{"formula": "SrLaAu3", "sg": "Cmcm", "xc": "PET-MAD-S 1.6 (machine-learned potential)", "formation energy per atom [eV per atom]": -0.83}
{"formula": "DyCd2(11-20) surface", "sg": "#191", "case": "4.9 Å thick", "xc": "DFT-PBEsol", "remark": "doubtful", "N(E) within ~0.2 eV of E_F [states/eV per atom]": 2.677}
{"formula": "HgSnS(11-20) surface", "sg": "#156", "case": "5.9 Å thick", "xc": "DFT-r2SCAN", "remark": "doubtful: the reference from which the result counts may be unsound", "γ_surf [J/m^2]": 0.15}
{"formula": "InSbSe", "case": "Pb_Sb (site 2 of 2) in a sheet, 1-in-12 replacement", "xc": "HSEsol", "remark": "doubtful", "VBM depth below vacuum [eV]": 5.37}
{"formula": "Cs2KRhCl6", "sg": "#225", "xc": "MACE-MPA-0 (machine-learned potential)", "Hill-averaged shear modulus G_H [GPa]": 8.44, "modulus of elasticity (Hill average) [GPa]": 21.42, "elastic stiffness c11 [GPa]": 33.32, "elastic stiffness c12 [GPa]": 6.47, "elastic stiffness c44 [GPa]": 6.13, "Poisson's ratio from the Hill-averaged bulk and shear moduli": 0.269}
{"formula": "MoMn2Ga", "sg": "#123", "xc": "DFT-r2SCAN", "remark": "doubtful", "net magnetization [μB per atom]": 1.39}
{"formula": "BaCaZn", "sg": "#107", "xc": "vdW-DF3-opt2", "N(E) within ~0.2 eV of E_F [states/eV per atom]": 1.012, "mean Fermi velocity ⟨v_F⟩ [10⁵ m/s]": 3.546}
{"formula": "Zr2TiMoSe8", "sg": "C2/m", "case": "sheet, 2 layers", "xc": "r2SCAN+rVV10", "average nearest-neighbor distance ⟨d_NN⟩ [Å]": 2.580, "thickness d from the bottommost to the topmost atom [Å]": 9.372, "average interlayer spacing [Å]": 6.140}
{"formula": "CoPt6Ni5(010) surface", "sg": "#65", "case": "17.1 Å thick", "xc": "DFT-PBEsol", "electron work function [eV]": 5.40}
{"formula": "AgBS2", "sg": "C2/c", "xc": "DFT (LDA)", "calculated minimum direct band gap [eV]": 1.760}
{"formula": "InMnF3(010) surface", "sg": "#40", "case": "13.5 Å thick", "xc": "optB88-vdW", "remark": "not the ground state", "largest on-site spin moment [μB]": 4.603}
{"formula": "La2Cu3Ga6", "sg": "#189", "xc": "DFT-PBEsol", "remark": "without LO-TO splitting", "maximum zone-center phonon frequency (no LO-TO splitting) [cm^-1]": 234}
{"formula": "Mg4TeS3", "sg": "#8", "xc": "DFT-HSE06", "θ_D from elastic constants [K]": 298.0}
{"formula": "R-Nb2O5", "sg": "C2/m", "case": "(010) surface, 7.6 Å film", "xc": "DFT-r2SCAN", "electron affinity [eV]": 3.87, "experimental value": "Nb2O5 (phase not stated): electron affinity = 4.33 eV"}
{"formula": "Mg6Ir2Ag", "sg": "P-3m1", "case": "(11-20) surface, 9.1 Å film", "xc": "r2SCAN+SOC", "calculated VBM–CBM gap [eV]": 0.00}
{"formula": "AgSnBi(110) surface", "sg": "#107", "case": "11.9 Å thick", "xc": "DFT-r2SCAN", "electron work function [eV]": 4.13}